Calculated properties

Calculations on an ordered monolayer of the thiol C10H5F17S (R-SH → RS* + H*, R = 1H,1H,2H,2H-perfluorodecyl, H* on a surface anion) on bare α-Al$_{2}$O$_{3}$(0001) slab (3.41 molecules/nm², 2 per cell) with rev-vdW-DF2 (remark: this kind of calculation missed its lab check; such tilts were far too large) yield an average tilt of the tails away from the perpendicular to the surface of 36.5 degrees.
Calculations on an ordered monolayer of the amine C10H6F17N (R-NH2 → RNH2*, R = 1H,1H,2H,2H-perfluorodecyl) on pristine (111) facet of Cu (3.64 molecules/nm², 2 per cell) with rev-vdW-DF2 (remark: this kind of calculation missed its lab check; such tilts were far too large) yield an average tilt of the tails away from the perpendicular to the surface of 26.5 degrees.
Calculations on an ordered monolayer of the thiol C8H18S (R-SH → RS* + ½ H2, R = octyl) on bare Au(111) (5.49 molecules per nm², 2 per cell) with rev-vdW-DF2 (remark: this kind of calculation missed its lab check; without the metal adatoms that real thiolates bind; such tilts were far too large; without the herringbone reconstruction) yield an average tilt of the tails away from the perpendicular to the surface of 24.5 degrees.
Calculations on an ordered monolayer of the carboxylic acid C7H6O2 (R-COOH → RCOO* + H*, R = phenyl, H* on a surface anion) on clean monoclinic HfO$_{2}$(001) (2.53 molecules/nm², 2 per cell) with rev-vdW-DF2 (remark: this kind of calculation missed its lab check; such tilts were far too large; includes a rearrangement of the surface) yield an average tilt of the tails away from the perpendicular to the surface of 28.5 degrees.
Calculations on an ordered monolayer of the silanetriol C11H26O3Si (O-H* + R-Si(OH)3 → O-Si(OH)2R* + H2O, R = undecyl) on hydroxylated α-quartz SiO$_{2}$(0001) (9.7 geminal silanols/nm²) (3.25 molecules/nm², 2 per cell) with rev-vdW-DF2 (remark: this kind of calculation missed its lab check; such tilts were far too large; the silanes aren't cross-linked; includes a rearrangement of the surface) yield an average tilt of the tails away from the perpendicular to the surface of 54 degrees.
With rev-vdW-DF2, we obtain for an ordered monolayer of the phosphonic acid C18H39O3P (R-PO(OH)2 → RPO3H* + H*, R = octadecyl, H* on a surface anion) on bare monoclinic WO3(001) (3.69 molecules per nm², 2 per cell) (remark: this kind of calculation missed its lab check; such tilts were far too large; protons moved, so the layer isn't quite the equation's product) an average tilt of the tails away from the perpendicular to the surface of 50.5 degrees.
Calculations on an ordered monolayer of the silanetriol C11H26O4Si (O-H* + R-Si(OH)3 → O-Si(OH)2R* + H2O, R = 11-hydroxyundecyl) on β-Si3N4(0001) with 6.0 OH and 6.0 NH per nm² (4 molecules per nm², 2 per cell) with rev-vdW-DF2 (remark: this kind of calculation missed its lab check; such tilts were far too large; the silanes aren't cross-linked) yield an average tilt of the tails away from the perpendicular to the surface of 3 degrees.
Calculations on an ordered monolayer of the thiol C11H24S (R-SH → RS* + ½ H2, R = undecyl) on pristine (110) facet of Mo (4.09 molecules/nm², 2 per cell) with rev-vdW-DF2 (remark: this kind of calculation missed its lab check; such tilts were far too large) yield an average tilt of the tails away from the perpendicular to the surface of 44.5 degrees.